DFT results

* PtNi2 (I41/amd), (001) surface, 5.5 Å film: MEAM (force field) surface energy γ 2.15 J/m²
* ZnGeO3 (Pnma), Ag substituting for Ge, 1 in 8: LDA (remark: doubtful: it includes the strain energy of another functional's geometry) substitution energy 6.38 eV